Q: What does Meep, on r2SCAN give for Mg6Rh5 (space group #139)?
A: The extinction ratio of the wire-grid polariser at a wavelength of 193 nm is 7.7 dB and the wire-grid transmission for the passed polarisation at 193 nm is 21 %.

Q: What does r²SCAN give for La5Sn4 (space group #64)?
A: The bulk modulus is 52 GPa.

Q: What does r2SCAN+rVV10 give for Ca4Ta2O9 (space group #165)?
A: The enthalpy of formation is -3.37 eV/atom.

Q: What does r²SCAN give for the Zr2NiGe2(20-1) surface (space group #12) (spin-unpolarized)?
A: The work function Φ is 3.26 eV.